compound, case, theory, remark, result
bare amorphous InGaZnO4, "recoil ejection of O from the surface, kick along the outward normal to the O atom, which has 1 O-Zn and 2 O-Ga bonds to the surface and lies 0.90 Å below the highest atom, 1.16 nm² cell at 0 K, one trajectory after a recoil of 8.014 eV", r²SCAN molecular dynamics, a learned potential made the glass, "E_kin,⊥ of the O atom at 5.57 fs 7.11 eV; E_kin,⊥ of the O atom at 11.88 fs 4.58 eV; E_kin,⊥ of the O atom at 18.79 fs 2.20 eV; E_kin,⊥ of the O atom at 31.23 fs 1.09 eV; E_kin,⊥ of the O atom at 47.81 fs 0.63 eV; E_kin,⊥ of the O atom at 68.81 fs 0.45 eV"
initially clean TiN(100) surface with O added to a coverage of 22.4 × 10¹⁴ cm⁻², "recoil ejection of O from the surface, T = 0 K, cell area A = 0.71 nm², E_recoil = 9.905 eV, outward and ⊥ surface, outermost O bound to 2 substrate Ti atoms, single trajectory", r²SCAN molecular dynamics, -, "E_kin,⊥ of the O atom at 5.1 fs 7.88 eV; E_kin,⊥ of the O atom at 11.27 fs 4.50 eV; E_kin,⊥ of the O atom at 18.16 fs 2.58 eV; E_kin,⊥ of the O atom at 28.89 fs 1.54 eV; E_kin,⊥ of the O atom at 42.97 fs 0.91 eV; E_kin,⊥ of the O atom at 59.72 fs 0.62 eV"
"initially bare Ge(100), with buckled dimers (p(2×2)), then modified (added O: 0.8 per nm²)", "recoil ejection of O from the surface, kick along the outward normal to the O atom, which has 2 O-Ge bonds to the surface and is outermost, 1.28 nm² cell at 0 K, one trajectory after a recoil of 7.036 eV", r²SCAN molecular dynamics, -, "E_kin,⊥ of the O atom at 82.37 fs 0.48 eV"